formula  space group  system  theory  remark  result
Ca4Si2O7F2  P21/c  interstitial O  HSE  -  transition level above valence band (+2/+1) 0.56 eV; transition level below conduction band (+2/+1) 5.89 eV; transition level above valence band (+1/0) 0.94 eV; transition level below conduction band (+1/0) 5.51 eV; transition level above valence band (0/-2) 2.93 eV; transition level below conduction band (0/-2) 3.52 eV
TiFeRhAl  F-43m  Rh vacancy  r2SCAN with HSE06 band edges  -  transition level above valence band (0/-1) 0.00 eV; transition level below conduction band (0/-1) 1.29 eV; transition level above valence band (-1/-2) 0.01 eV; transition level below conduction band (-1/-2) 1.28 eV; transition level above valence band (-2/-3) 0.02 eV; transition level below conduction band (-2/-3) 1.27 eV
monoclinic Bi2(SO4)(TeO3)2  No. 15  point defect Vac_O, Wyckoff position 8f (0.08, 0.01, 0.3)  HSE  further charges may be stable; From another starting structure this defect rearranged the whole cell, so a lower form exists, its energies are upper limits, and its levels may be wrong  transition level above valence band (+2/0) 2.22 eV; transition level below conduction band (+2/0) 2.72 eV
orthorhombic CuNbS3 (copper niobium sulfide)  No. 62  point defect Vac_Cu  r2SCAN with HSE06 band edges  further charges may be stable  transition level above valence band (+1/-1) 0.09 eV; transition level below conduction band (+1/-1) 0.92 eV
B-type yttrium oxide  -  point defect O_i  r2SCAN with HSE06 band edges  further charges may be stable  transition level above valence band (+1/0) 0.31 eV; transition level below conduction band (+1/0) 5.30 eV; transition level above valence band (0/-2) 2.41 eV; transition level below conduction band (0/-2) 3.20 eV
orthorhombic CsTmZnTe3 (cesium thulium zinc telluride)  No. 63  point defect Cs_Tm  HSE  further charges may be stable; 4f levels left out  transition level above valence band (-1/-2) 0.55 eV; transition level below conduction band (-1/-2) 1.54 eV
Na2Ga2GeO6  C2/m  Na vacancy  HSE  further charges may be stable  transition level above valence band (+1/0) 0.42 eV; transition level below conduction band (+1/0) 4.73 eV; transition level above valence band (0/-1) 0.63 eV; transition level below conduction band (0/-1) 4.52 eV
Mg2BrCl3  R-3m  O on Cl's site  HSE  -  transition level above valence band (+1/0) 1.48 eV; transition level below conduction band (+1/0) 5.04 eV; transition level above valence band (0/-1) 1.98 eV; transition level below conduction band (0/-1) 4.54 eV
Sc3Ga5O12  Ia-3d  Ga on Sc's site  HSE  -  transition level above valence band (+4/+2) 0.47 eV; transition level below conduction band (+4/+2) 4.97 eV; transition level above valence band (+2/0) 0.98 eV; transition level below conduction band (+2/0) 4.46 eV; transition level above valence band (0/-2) 4.49 eV; transition level below conduction band (0/-2) 0.95 eV
LaVO4  P21/c  Zr on La's site  r2SCAN with HSE06 band edges  further charges may be stable  transition level above valence band (+1/0) 3.93 eV; transition level below conduction band (+1/0) 1.22 eV
chalcopyrite zinc germanium arsenide  No. 122  point defect Al_Zn  r2SCAN with HSE06 band edges  further charges may be stable  transition level above valence band (+1/0) 1.03 eV; transition level below conduction band (+1/0) 0.00 eV
zinc-blende Si0.5Ge0.5  No. 216  F_i-B_Si, ordered alloy structure  HSE  B_Si–F_i(0) can rearrange into a lower defect; B_Si–F_i can rearrange into a lower defect  transition level above valence band (0/-2) 0.89 eV; transition level below conduction band (0/-2) 0.21 eV
monoclinic hafnium oxide  No. 14  S_O-N_O  r²SCAN  a level of N_O–S_O may be missing  transition level above valence band (+1/-1) 2.11 eV
orthorhombic lutetium molybdate  -  point defect Ce_Lu  r2SCAN with HSE06 band edges  -  transition level above valence band (+1/0) 3.17 eV; transition level below conduction band (+1/0) 2.31 eV
kesterite Ag2ZnGeS4  No. 82  point defect Sb_Ge  HSE  -  transition level above valence band (+1/0) 1.44 eV; transition level below conduction band (+1/0) 0.71 eV; transition level above valence band (0/-1) 1.70 eV; transition level below conduction band (0/-1) 0.46 eV
hexagonal cadmium sulfide  No. 186  point defect F_S, 2a (0, 0, 0.13)  r2SCAN+rVV10 with HSE06 band edges  further charges may be stable  transition level above valence band (+1/-1) 2.01 eV; transition level below conduction band (+1/-1) 0.16 eV